With HISS, we obtain for C2H9N5O7 in P-1 a computed lowest direct bandgap of 3.432 eV.